Computed values

Pb on the Mg site in B1 MgO (charge-neutral) was studied in PBEsol, where its Pb–O interatomic distance (6 closest O neighbours) equals 2.31 Å and its stretching force constant between lead and each of its 6 nearest oxygen atoms equals 5.6 eV/Å².
Within HSE06, Pb on the Al site in corundum (Al₂O₃) (in the q = +1 charge state) is found to have a Pb–O interatomic distance (3 closest O neighbours) of 2.01 Å, a stretching force constant between lead and each of its 3 nearest oxygen atoms of 17.0 eV/Å², a Pb–O distance (4th to 6th nearest O atoms) of 2.18 Å and a Pb–O stretching force constant for the 4th to 6th nearest O atoms of 6.9 eV/Å².